Calculated properties

r2SCAN with spin-orbit coupling run on HgCd2Se3 [Cc] finished: valley splitting at the valence band maximum (r2SCAN) = 0.000 meV
r2SCAN with spin-orbit coupling run on HgZn3Te4 [P-43m] finished: valley splitting at the valence band maximum (r2SCAN) = 0.000 meV
r2SCAN with spin-orbit coupling run on ZnBe3Te4 [P-43m] finished: valley splitting at the valence band maximum (r2SCAN) = 0.000 meV
r2SCAN with spin-orbit coupling run on CuGaTeSe [I2_12_12_1] finished: valley splitting at the valence band maximum (r2SCAN) = 0.000 meV
r2SCAN with spin-orbit coupling run on Hg2CdS3 [Cc] finished: valley splitting at the valence band maximum (r2SCAN) = 0.000 meV